First-principles data

Crystal & Space group & Theory & Spin-orbit-induced spin splitting in the valence band [meV] & Spin-splitting parameter α of the valence band [eV Å] & Conduction-band spin splitting Δ$_c$ [meV] & Spin-splitting coefficient α$_{CB}$ [eV Å] \\
\hline
C$_2$H$_7$N$_5$O$_4$ & P2$_1$/c & r2SCAN + spin-orbit coupling & 0.00 & 0.00 & 0.00 & 0.00 \\
HgCl2 & Pnma & r2SCAN + spin-orbit coupling & 0.00 & 0.00 & 0.00 & 0.00 \\
Cs$_4$Ac$_3$BiS$_8$ & R$\bar{3}$m & r2SCAN + spin-orbit coupling & 0.00 & 0.00 & 0.00 & 0.00 \\
C$_{12}$H$_{34}$B$_{12}$N$_4$ & P$\bar{1}$ & r2SCAN + spin-orbit coupling & 0.00 & 0.00 & 0.00 & 0.00 \\
C$_{11}$H$_6$ClO$_3$P & P$\bar{1}$ & r2SCAN + spin-orbit coupling & 0.00 & 0.00 & 0.00 & 0.00 \\
BaCuO$_2$Cl & Cmcm & r2SCAN + spin-orbit coupling & 0.00 & 0.00 & 0.00 & 0.00 \\
Y$_2$MgS$_4$ & Pnma & r2SCAN + spin-orbit coupling & 0.00 & 0.00 & 0.00 & 0.00 \\
KNaNbOF5 & P4/nmm & r2SCAN + spin-orbit coupling & 0.00 & 0.00 & 0.00 & 0.00 \\